{"formula": "Cu6Zn6In", "sg": "C2/m", "case": "neutral zinc vacancy (site 3 of 3), periodic cell with 26 atoms", "xc": "r²SCAN", "average displacement of first-nearest-neighbor atoms away from the defect site [angstrom]": -0.039, "max. displacement of host atoms [angstrom]": 0.353}
{"formula": "CaPb4S5", "sg": "Immm", "case": "neutral lead vacancy (site 1 of 2), periodic cell with 30 atoms", "xc": "r²SCAN", "average displacement of first-nearest-neighbor atoms away from the defect site [angstrom]": 0.102, "max. displacement of host atoms [angstrom]": 0.165}
{"formula": "CrFe4Ir", "sg": "F-43m", "case": "neutral chromium vacancy, periodic cell with 24 atoms", "xc": "GGA-PBEsol", "remark": "doubtful", "average displacement of first-nearest-neighbor atoms away from the defect site [angstrom]": -0.001, "max. displacement of host atoms [angstrom]": 0.007}
{"formula": "NpB2C", "sg": "R-3m", "case": "neutral carbon vacancy, periodic cell with 24 atoms", "xc": "GGA-PBEsol", "average displacement of first-nearest-neighbor atoms away from the defect site [angstrom]": -0.180, "max. displacement of host atoms [angstrom]": 0.180}
{"formula": "Sc3AlO6", "sg": "C2/m", "case": "neutral aluminum on the scandium site (6-fold site), periodic cell with 40 atoms", "xc": "r²SCAN", "average displacement of first-nearest-neighbor atoms away from the defect site [angstrom]": -0.153, "max. displacement of host atoms [angstrom]": 0.262}
{"formula": "Mg2Zn3S4Te", "sg": "Cm", "case": "neutral Mg vacancy (3-fold site), 30-atom cell", "xc": "r²SCAN", "average displacement of first-nearest-neighbor atoms away from the defect site [angstrom]": -0.114, "max. displacement of host atoms [angstrom]": 0.301}
{"formula": "Sn4SiGe5", "sg": "Cm", "case": "neutral silicon on the tin site (site 2 of 4), periodic cell with 30 atoms", "xc": "r²SCAN", "average displacement of first-nearest-neighbor atoms away from the defect site [angstrom]": -0.181, "max. displacement of host atoms [angstrom]": 0.184}
{"formula": "In2GaAl4P7", "sg": "Cm", "case": "neutral indium vacancy (site 1 of 2), periodic cell with 28 atoms", "xc": "GGA-PBEsol", "average displacement of first-nearest-neighbor atoms away from the defect site [angstrom]": -0.247, "max. displacement of host atoms [angstrom]": 0.394}
{"formula": "BaPdGa6", "sg": "P4/mmm", "case": "neutral gallium on the palladium site, periodic cell with 32 atoms", "xc": "r²SCAN", "average displacement of first-nearest-neighbor atoms away from the defect site [angstrom]": 0.072, "max. displacement of host atoms [angstrom]": 0.074}
{"formula": "Hf3BSe3", "sg": "P2_1/m", "case": "neutral selenium vacancy (5-fold site), periodic cell with 28 atoms", "xc": "r²SCAN", "average displacement of first-nearest-neighbor atoms away from the defect site [angstrom]": 0.030, "max. displacement of host atoms [angstrom]": 0.062}
{"formula": "AlZrTaO6", "sg": "P42nm", "case": "neutral O vacancy (site 3 of 3), 36-atom cell", "xc": "r²SCAN", "average displacement of first-nearest-neighbor atoms away from the defect site [angstrom]": -0.069, "max. displacement of host atoms [angstrom]": 0.408}
{"formula": "In2Ga5Sb7", "sg": "R3m", "case": "neutral antimony vacancy (site 1 of 7), periodic cell with 42 atoms", "xc": "r²SCAN", "average displacement of first-nearest-neighbor atoms away from the defect site [angstrom]": -0.375, "max. displacement of host atoms [angstrom]": 0.766}